DFT results

Within DFT-r2SCAN, Mn$_{6}$Co$_{5}$Ge in Cmmm is found to have a DOS near E$_{F}$ (about ±0.4 eV) of 0.609 states/eV per atom, a spin polarization P close to the Fermi level of 43.24 % and a maximum site-projected spin moment of 3.150 μ_B.